{"compound": "tetragonal NiTa2", "space_group": "P4/nmm, No. 129", "method": "vdW-DF-cx", "remark": "doubtful: it includes the strain energy of another functional's geometry", "formation energy from the elements [eV/atom]": -0.1}
{"compound": "Rb4MgP2", "space_group": "R-3m", "method": "r²SCAN+SOC", "formation energy from the elements [eV/atom]": -0.4}